First-principles data

Q: What does DFT (PBE) give for NaCl-type silver monochloride?
A: The static dielectric constant ε0 is 15.2.
As measured, AgCl (Fm-3m) has a static permittivity of 10.9.

Q: What does DFT (PBE) give for cubic gallium mononitride?
A: The static dielectric constant ε0 is 10.9.
As measured, it has a static permittivity of 9.4 (zincblende, 300 K).